Simulation summary

r²SCAN predicts that Sc(OH)3 (R-3) has a formation enthalpy of -2.06 eV/atom. Measurements on Sc(OH)3 (Im-3) find a formation enthalpy of -1364 kJ/mol (298.15 K).

r²SCAN gives Y3RuGe2 (Pnma) a density of 6.17 g/cm3, a signed distance to the hull of all other phases (positive above) of 46 meV atom⁻¹, an E_coh of 5.21 eV/atom and a N(E_F) of 0.58 per eV per atom.

r²SCAN gives HfCu4Cd (F-43m) a density of 10.70 g/cm3, a signed distance to the hull of all other phases (positive above) of -24 meV atom⁻¹, an E_coh of 3.99 eV/atom and a N(E_F) of 0.12 per eV per atom.

an optimally tuned hybrid with spin-orbit coupling gives Al2BiAs (I-42d) a calculated band-gap energy of 1.21 eV.

r²SCAN predicts that Ti4Co3 (R-3) has an incompressibility of 147 GPa.

HSE gives BaTe2O6 (Cmcm) a HSE06 BTE lattice thermal conductivity κ_L in the best-conducting direction at 300 K of 2.16 W m⁻¹ K⁻¹.

r²SCAN predicts that TaCoSi (Pnma) has a net spin moment of 0.00 Bohr magnetons per atom.

r²SCAN gives the (100) surface of Ho2AgO4 (Cmce) a surface formation energy of 1.11 J m-2.

r²SCAN gives a (103)-oriented MgCdZn2Se4 surface (I-42m) a surface formation energy of 0.55 J m-2.

r2SCAN+rVV10, harmonic predicts that BaPd2In2 (P21/m) has a lowest optical phonon frequency ω_opt(Γ) in r2SCAN (< 0 if imaginary) of 38 cm-1, a r2SCAN maximum zone-center phonon frequency without the nonanalytic correction of 174 cm-1, an ω_min at cell-doubling q-points (r2SCAN, negative if imaginary) of 18 cm-1, a largest imaginary phonon frequency (r2SCAN, given as negative, 0 if none) of 0 cm-1, a highest lattice vibrational frequency from the r2SCAN meta-GGA of 176 cm-1 and a phonon DOS centroid (r2SCAN) of 102 cm-1.

r2SCANh gives K3B5O8(OH)2 (Fdd2) a volume of 12.7 Å³ per atom.

r2SCAN with independent particles and HSE06's gap gives CdZn4Se5 (I-4m2) a spread of the absorption onset energy E_onset between polarisations of 0.07 eV and an ion-clamped dielectric constant within the independent-particle approximation (IPA) of 6.12.

r2SCAN+rVV10 predicts that tetragonal scheelite BiVO4 has a net spin moment of 0.00 Bohr magnetons per atom.

Boltzmann transport at a constant relaxation time (r2SCAN's bands fitted to HSE06's, with spin-orbit coupling) predicts that Ba3W2O9 (R-3c) (temperature: 900, bands: hse06, doping: 19) has a thermopower at n = 10¹⁹ cm⁻³ and T = 900 K within the constant scattering time approximation of -598 μV/K, a transport effective mass at an electron density of 10¹⁹ cm⁻³ and 900 K of 10.55 m0, an n-type complexity factor N_v*K* at 900 K and n = 10¹⁹ cm⁻³ of 0.2, a doping-optimized n-type power factor at 900 K for a 10 fs scattering time of 9.4 μW/(cm K²), a (S²σ)_max for electron doping along the highest-PF axis (CRTA, τ = 10 fs, T = 900 K) of 13.1 μW/(cm K²) and an n-type PF_best/PF_worst at 900 K and the optimal doping for the best axis of 1.7.

r²SCAN gives Ho2Tm2Co3 (R-3m) an incompressibility of 64 GPa.

r²SCAN gives HgGa4Sb4Te (R3m) a volume of 30.0 Å³ per atom.